Calculated properties

Formula, System, Method, Remark, Result
bare W(110), "reaction HfCl4 → HfCl3* + Cl* at a full inhibitor layer of ethanethiol (bound by EtSH → C2H5S* + ½ H2; 6.1 per nm²), less one molecule per cell,, 1.48 nm² cell", r2SCAN+rVV10, "not checked against measurements; from a constrained structure, not a true saddle; the top may be a constrained point on the way into the layer", "energy of the transition state with respect to the separated reactants -0.26 eV; ΔETS, inhibited minus uninhibited surface, each at its best site 2.76 eV"
the reaction SiClF2* → SiF2* + Cl* on Si-terminated tetragonal WSi2(112), -, harmonic transition-state theory on RPBE//rev-vdW-DF2, the saddle has no imaginary mode on a rigid slab; the surface itself rearranges, log10(kf/s⁻¹) at 200 °C 6.8; log10(kf/s⁻¹) at 300 °C 7.7; log10(kf/s⁻¹) at 400 °C 8.4; log10 of the backward rate constant in site⁻¹ s⁻¹ at 300 °C and unit coverages 7.3